Calculated properties

Mg16Cd7SnTe8Se16 [Pm]
functional: HSEsol
magnetic moment: 0.0 μB/atom

ScTiN [Pnma]
functional: DFT (r2SCAN)
magnetic moment: 0.0 μB/atom

WTi9Sc8B36 [R-3m]
functional: DFT (PBEsol)
magnetic moment: 0.0 μB/atom

ZnNi15Si8O32 [C2/m]
functional: r2SCAN+U
remark: the magnetic order is undecided
magnetic moment: 0.0 μB/atom